With SCAN, we obtain for Ga4As3N [P-43m] a calculated band gap of 0.0 eV.
Calculations on AlGaPAs [Pmc21] (+3.6% shear strain between [001] and [010]) with LAK yield a calculated band gap of 1.8 eV.
With GGA-PBEsol, we obtain for δ-MoN [P63mc] (+1.5% uniaxial strain along [0001]) a calculated band gap of 0.0 eV. As measured, unstrained MoN (hexagonal, ordered, P63mc) has a band gap of 0 eV (a metal, no gap).
With GGA-PBE, we obtain for silicon carbide [Imm2] (-3% biaxial strain in the (001) plane) a calculated band gap of 0.0 eV. Experimentally, unstrained SiC (phase not stated) has a band gap of 3.2 eV.
With GGA-PBE, we obtain for La2ScAlO6 [R-3] a calculated band gap of 4.3 eV.
With GGA-PBEsol, we obtain for CsZnAs3O6 [R3] a calculated band gap of 2.9 eV.
Calculations on a 2D sheet of palladium ditelluride (+2% biaxial strain in its plane) with WC yield a calculated band gap of 1.2 eV.
With GW (G₀W₀@PBE), we obtain for antifluorite sodium selenide a calculated band gap of 3.5 eV.
With revPBE, we obtain for BST50 [P4mm] (+0.8% uniaxial strain along [110]) a calculated band gap of 1.8 eV. Measurements on Ba0.5Sr0.5TiO3 (alloy, Pm-3m) find an optical gap of 3.2 eV (film, spin-coated at 8000 rpm on Si(100), annealed 850 C, reflectance Tauc plot).
With PBE+D3(BJ), we obtain for SnPtTe4 [C2/m] a calculated band gap of 0.0 eV.
With GGA-PBEsol, we obtain for InWAs3 [R-3c] (on the lattice of LaWAs3) a calculated band gap of 0.0 eV.
Calculations on InBN2 [P3m1] with r2SCANh yield a calculated band gap of 1.7 eV.
With GGA-PBE, we obtain for Ni2Pd [P-3m1] a calculated band gap of 0.0 eV.
With PW91, we obtain for AuCu3Sn4 [C2/m] (+4.5% shear strain between [010] and [100]) a calculated band gap of 0.0 eV.
With RPBE, we obtain for Si2As3PO14 [P1] (+1% biaxial strain in the (001) plane) a calculated band gap of 2.6 eV.
With HSE06@PBE, we obtain for YInN2 [P4/nmm] (+1.6% uniaxial strain along [110]) a calculated band gap of 1.7 eV.
Calculations on HfZr2TiO8 [C222] (-2% biaxial strain in the (001) plane) with mBJ yield a calculated band gap of 4.0 eV.
With r²SCAN, we obtain for alpha-quartz germania (at 4.5 GPa) a calculated band gap of 4.1 eV. In the lab, GeO2 (hexagonal, quartz type, P3121) at ambient pressure shows a band gap of 6.6 eV.
Calculations on CsAgO [Cmcm] with PBE0@PBE yield a calculated band gap of 3.4 eV.
Calculations on HfPbSi2O8 [Imm2] (at 5 GPa) with GGA-PBEsol yield a calculated band gap of 1.5 eV.
Calculations on TaNbO5 [Cm] with r²SCAN yield a calculated band gap of 3.3 eV.
Calculations on ordered In0.5Ga0.5P [P3m1] (+3.6% shear strain between [1-100] and [11-20]) with PBE0@PBE yield a calculated band gap of 2.0 eV. In the lab, unstrained In0.5Ga0.5P (alloy, F-43m) shows a band gap of 1.98 eV.
With vdW-DF2, we obtain for KLaNb2O6 [P4/mmm] a calculated band gap of 0.0 eV.
Calculations on HfZr2S6 [P-3m1] (+1.5% shear strain between [1-100] and [11-20]) with r²SCAN yield a calculated band gap of 1.2 eV.
Calculations on Zn2PI [P3m1] with HSE06@PBE yield a calculated band gap of 1.8 eV.
Calculations on Pb2ZrSnO6 [I4mm] with TPSS yield a calculated band gap of 2.4 eV.
With PBEsol+U, we obtain for 4H-zinc sulphide a calculated band gap of 2.3 eV. In the lab, it shows a band gap of 3.85 eV (4H).
Calculations on copper(I) oxide [Pn-3m] with GW (G₀W₀@PBE) yield a calculated band gap of 0.8 eV. Measurements on it find a band gap of 2.1 eV (direct).
With PBE+D3(BJ), we obtain for B2NSb [Amm2] a calculated band gap of 0.0 eV.
With HSE06, we obtain for a 2D sheet of molybdenum diselenide a calculated band gap of 2.1 eV.
Calculations on CoPtCu6 [P-6m2] (+0.75% biaxial strain in the (0001) plane) with GGA-PBE yield a calculated band gap of 0.0 eV.
Calculations on Ni4GeSi3 [R3] (+1% biaxial strain in the (0001) plane) with r²SCAN yield a calculated band gap of 0.0 eV.